Simulation summary

r2SCAN+D3(BJ) predicts that orthorhombic carbon diselenide [Cmce] has a calculated bandgap energy of 2.14 eV.

DFT-HSE06 predicts that YPd5Al4 [P4/mmm] (+1.5% uniaxial strain along [100]) (remark: doubtful: differences from other cells or methods may come from unequal k-meshes, smearings or other settings) has a strain energy of 0.412 meV atom⁻¹ and a uniaxial stress (tension positive) of 0.420 GPa.

SCAN predicts that AgNaVF6 [F-43m] has a largest local spin magnetic moment μ_spin of 1.010 μB.

DFT-r2SCAN predicts that monoclinic dicobalt diphosphate [C2/m] has an enthalpy of formation of -2.04 eV per atom.